{"formula": "In5Sb2PS3", "sg": "Pmm2", "xc": "LDA", "remark": "doubtful: it includes the strain energy of another functional's geometry", "energy of mixing from In5Sb3S3 and In5P3S3 in the Pmm2 structure [meV/atom]": 16.92}